Calculated properties

| compound | case | theory | remark | Arrhenius activation energy of molecular desorption at 250 °C [eV] | log10 of the molecular desorption rate constant in s⁻¹ at 150 °C | log10 of the molecular desorption rate constant in s⁻¹ at 250 °C | log10 of the molecular desorption rate constant in s⁻¹ at 350 °C | log10 of the molecular desorption rate constant in s⁻¹ at 450 °C |
|---|---|---|---|---|---|---|---|---|
| amorphous HfO2 with a surface F density of 6.7 nm⁻² | tricarbonyl(trimethylenemethane)ruthenium adsorbed, surface cell area 1.19 nm² | transition-state theory on ωB97M-V//r2SCAN+rVV10 | not checked against measurements; one patch of a glass that a learned potential made; the slab has a lower form | 0.98 | 6.0 | 8.2 | 9.7 | 10.8 |